wurtzite-structure Zn$_{0.67}$Mg$_{0.33}$O with 8.33% cation-site occupancy by yttrium and 4.17% charge-compensating metal-site vacancies, σ = 0, single SQS configuration, Zn$_{26}$Mg$_{16}$Y$_{4}$O$_{48}$
functional: HSE06 on r2SCAN+rVV10 geometries
remark: this method missed its lab check
calculated VBM–CBM gap (counting any defect levels): 3.17 eV

MeOH adsorbed on amorphous SiO2 with 4.1 F per nm², 0.69 intact molecules per nm²
functional: rev-vdW-DF2//r2SCAN+rVV10
remark: not checked against measurements; one small patch, and a learned potential made the glass; the surface is metastable, as it has a lower form
adsorption energy, defined as E(adsorbate/surface) − E(surface) − E(free adsorbate): -0.38 eV

TiN [Fm-3m], under equibiaxial tensile strain in the (100) plane, relaxed along the normal
functional: r2SCAN
separation of the titanium–nitrogen neighbours most extended by the load when biaxially strained by 0%: 2.116 Å
separation of the titanium–nitrogen neighbours most extended by the load when biaxially strained by 0.8%: 2.133 Å
separation of the titanium–nitrogen neighbours most extended by the load when biaxially strained by 2%: 2.158 Å
separation of the titanium–nitrogen neighbours most extended by the load when biaxially strained by 4%: 2.200 Å

ZnInGaO4 [R3m], B on Ga's site, ordered model, neutral, 1e20 defects/cm³, 300 K, relaxation-time approximation
functional: HSE06 (partly with r2SCAN force constants) + T-matrix and Boltzmann transport
remark: the same calculation in r2SCAN missed its lab check; the real, disordered material conducts heat much less well
upper cutoff frequency for 50% of the cumulative phonon thermal conductivity: 1.5 THz
MFP below which phonons contribute 50% of the lattice thermal conductivity: 250 nm